DFT results

compound, case, method, remark, distance from the attacked Ge to the leaving Se [Å], distance from the attacked Ge to the molecule's O [Å], distance from the molecule's O to the transferred H [Å], distance from the leaving Se to the transferred H [Å]
GeSe2 glass, "reaction Ge-Se + H2O → Ge-OH + H-Se of one molecule with one Ge-Se bond, at one 2.4 Å bond picked for a low product, with the attacked Ge bonded to 4 Se, and the leaving Se to 1 Se and 1 Ge at an angle of 108° to the bond, in the product", r2SCAN+rVV10, a learned potential made the glass, 4.94, 1.78, 2.09, 1.49